1. Ni8Pt2Fe, thin (100)-oriented layer, about 12 Å thick (on the ordered crystal's own axes): AM05 density of states within about 0.2 eV of the Fermi level 1.210 states/eV per atom, spin polarisation near the Fermi level -65.00 %, largest spin moment on one atom 2.720 μB
2. orthorhombic AlB2PAs2 (No. 44), (100) surface, 5.3 Å film: DFT-r2SCAN work function 5.5 eV
3. InGa4Al (C2/m), (100) surface, 13.5 Å film: PET-OMAD-S (machine-learned potential) surface energy 0.5 J/m²
4. hexagonal GaNb4C3 (No. 194), point defect Hf_Nb (3-fold site), 4.17% Hf: r2SCAN+SOC density of states within about 0.4 eV of the Fermi level 0.273 states/eV per atom
5. rhombohedral SnGe3Pb5C (No. 160): DFT (LDA) (remark: doubtful: it includes the strain energy of another functional's geometry) formation energy 0.5 eV per atom
6. trigonal Al6Cu2CoRh (No. 156), neutral point defect Rh_Al (next to 6 Al, 3 Co, 1 Cu and 1 Rh), 30-atom cell: DFT (LDA) density of states within about 0.4 eV of the Fermi level 0.449 states/eV per atom
7. IrNi4Zn5 (P4/mmm), (110) surface, 6.2 Å film: DFT-r2SCAN (remark: doubtful: it includes the strain energy of another functional's geometry) surface energy 1.8 J/m²
8. CuKO2, thin (100)-oriented layer, about 9 Å thick, with Cs for the outermost K: DFT-HSE06 ionization potential 4.6 eV
9. tetragonal Pt3Mo (No. 139): DFT-PBEsol formation energy -0.3 eV per atom
10. orthorhombic Mo5WTa6 (No. 71): DFT-PBEsol formation energy -0.2 eV per atom
11. SrMg2Au (Cmcm), (110) surface, 16.4 Å film: DFT-HSE06 (remark: doubtful: it includes the strain energy of another functional's geometry) surface energy 0.8 J/m²
12. Sr2PtLi (Cm): DFT-HSE06 calculated band gap 0.0 eV
13. hollandite-type Cr4KO8, point defect Fe_Cr, 12.5% Fe: DFT-HSE06 density of states within about 0.4 eV of the Fermi level 0.004 states/eV per atom
14. ZrNiSi (I4/mmm), (100) surface, 11.1 Å film: DFT-PBEsol surface energy 2.5 J/m²
15. orthorhombic ZnIr6Ti5 (No. 71), (001) surface, 12.3 Å film: DFT-r2SCAN mean distance to the nearest neighbour 2.606 Å, distance between the film's outermost nuclei 10.92 Å, shortest distance between two atoms 2.495 Å
16. monoclinic Nb3Ta8 (No. 12): DFT-r2SCAN lattice constant a 15.49 Å, lattice constant b 4.666 Å, lattice constant c 5.490 Å, density 14.45 g/cm³, mean distance to the nearest neighbour 2.838 Å, β of the conventional cell 90.14 °
17. cubic In2Y6CO (No. 225): AM05 density of states within about 0.4 eV of the Fermi level 0.409 states/eV per atom
18. orthorhombic Al2NiSr (No. 63): r2SCAN+rVV10 formation energy -0.4 eV per atom
19. Rh2BaGeP, thin (100)-oriented layer, about 8 Å thick: GAM work function 3.7 eV
20. orthorhombic AlGaNbTi (No. 47), point defect Mn_Ti, 1 in 8: DFT-r2SCAN density of states within about 0.4 eV of the Fermi level 0.529 states/eV per atom, spin polarisation near the Fermi level 0.61 %, net spin moment of the cell 3.61 μB, largest spin moment on one atom 3.663 μB
21. monoclinic wolframite-type WCuO4 (No. 13), (001) surface, 7.5 Å film: DFT-HSE06 (remark: not the ground state) calculated band gap 3.0 eV [measured: WCuO4 (phase not stated): band gap = 2.3 eV (approximate, n-type)]
22. monoclinic Mo4As3P (No. 6), neutral point defect As_i, 32-atom cell, from the pure elements: DFT-HSE06 (remark: doubtful: it includes the strain energy of another functional's geometry) formation energy 3.7 eV
23. orthorhombic SrSbO2Cl (No. 63), neutral point defect V_Sb, 30-atom cell, from the pure elements: DFT (LDA) formation energy 6.6 eV
24. CsSnSb (C2/m): DFT-PBEsol bulk modulus 16 GPa
25. TiWB2 (Pmc21), (010) surface, 13.4 Å film: r2SCAN+SOC surface energy 4.1 J/m²
26. orthorhombic NbAgCs2S4 (No. 70), (010) surface, 7.0 Å film: DFT (LDA) electron affinity 2.5 eV
27. tetragonal InRh2Zr2 (No. 127), (100) surface, 11.2 Å film: PET-OMat-S (machine-learned potential) surface energy 1.6 J/m²
28. orthorhombic Al4GaPAs4 (No. 44), (010) surface, 10.0 Å film: DFT-HSE06 calculated smallest direct gap 2.074 eV
29. Co2Pt2Ni3 (R-3m), (11-20) surface, 6.5 Å film: r2SCAN+rVV10 net magnetic moment 1.1 μB per atom
30. Sn3TeSeS2 (P-1): DFT (LDA) density of states within about 0.4 eV of the Fermi level 0.364 states/eV per atom
31. hexagonal Cu3Pd3Cr (No. 176), (0001) surface, 8.8 Å film: DFT-PBEsol (remark: not the ground state) surface energy 1.6 J/m²
32. rhombohedral Fe2BiLaO6 (No. 155): MS-PBEl volume 12 Å³ per atom